Simulation summary

Crystal, System, Functional, Remark, Result
low-density a-InGaZnO4 model with ρ = 5.53 g·cm⁻³, "O atom (bonded to 1 In, 1 Ga and 2 Zn; 2.86 Å from the defect) at interstitial H (charge +1; as a hydroxyl; nearest metals Zn at 2.4 Å, Ga at 2.5 Å, Ga at 2.5 Å, In at 2.6 Å and In at 3.0 Å)", DFT-r2SCAN, such values missed their lab check; a learned potential made the glass, electric quadrupole coupling constant C_Q of the O-17 nucleus -3.39 MHz; EFG tensor asymmetry 0.64
4H-silicon carbide, "B–F complex (B_Si–F_i), 4H polytype, charge 0, Cs symmetry, local vibrational mode: the 3rd highest of 4, in a phonon gap", HSE06 at r²SCAN's lattice, "its lab check passed, but had no case like this; the structure may be metastable in r2SCAN", harmonic wavenumber ν̃ 732 cm-1